Calculated properties

With r²SCAN, we obtain for CLaSnY₂ [P4/mmm] a hyperbolic bandwidth of 0.00 eV and a mean imaginary part of the interband dielectric function from 800 to 2500 nm of 16.
Calculations on TiVMo2 [P4/mmm] with r²SCAN yield a hyperbolic bandwidth of 0.00 eV and a mean imaginary part of the interband dielectric function from 800 to 2500 nm of 37.
Calculations on TiPd8 [I4/mmm] with r²SCAN yield a hyperbolic bandwidth of 0.00 eV and a mean imaginary part of the interband dielectric function from 800 to 2500 nm of 46.
Calculations on Al₂Au₅Bi [Immm] with r²SCAN yield a hyperbolic bandwidth of 0.00 eV and a mean imaginary part of the interband dielectric function from 800 to 2500 nm of 45.
With r²SCAN, we obtain for Li3Rh2Ga3 [R3m] a hyperbolic bandwidth of 0.00 eV and a mean imaginary part of the interband dielectric function from 800 to 2500 nm of 45.
Calculations on La5Ni2Au5 [C2/m] with r²SCAN yield a hyperbolic bandwidth of 0.00 eV and a mean imaginary part of the interband dielectric function from 800 to 2500 nm of 39.
With r²SCAN, we obtain for GaInPt₅ [P4/mmm] a hyperbolic bandwidth of 0.00 eV and a mean imaginary part of the interband dielectric function from 800 to 2500 nm of 35.
Calculations on AgIr₃Sb₄Sr₂ [P-4m2] with r²SCAN yield a hyperbolic bandwidth of 0.00 eV and a mean imaginary part of the interband dielectric function from 800 to 2500 nm of 31.